DFT results

SevenNet-l3i5 (machine-learned potential) gives Al5NAsP2Sb (space group Cm, No. 8) a formation energy of -0.47 eV per atom.

PET-OMAD-S (machine-learned potential) gives BiAsTe3 (space group P21/m) a formation energy of -0.08 eV per atom.